Simulation summary

r2SCAN+rVV10 gives I-42m Cu2CdGeTe4(103) on Cmc21 K2Se3(110) a work of separation of 0.354 J/m^2, a shortest nearest-neighbour distance across the interface of 2.45 Å and an interface dipole of 1.11 eV.